DFT results

When tetragonal Cu₂HOCl (P4mm) is calculated with rVV10 (remark: without LO-TO splitting), the highest-frequency Γ mode without LO–TO splitting is 3543 cm-1.